Calculated properties

- Mg4Au3 intermetallic in R-3m, rhombohedral: DFT (r2SCAN) intensity reflection coefficient at 450 nm 75 %, intensity reflection coefficient at 550 nm 73 %, intensity reflection coefficient at 633 nm 72 %, intensity reflection coefficient at 650 nm 73 %
- SrAgGa3 intermetallic in I-4m2, tetragonal: DFT (r2SCAN) intensity reflection coefficient at 450 nm 60 %, intensity reflection coefficient at 550 nm 58 %, intensity reflection coefficient at 633 nm 50 %, intensity reflection coefficient at 650 nm 49 %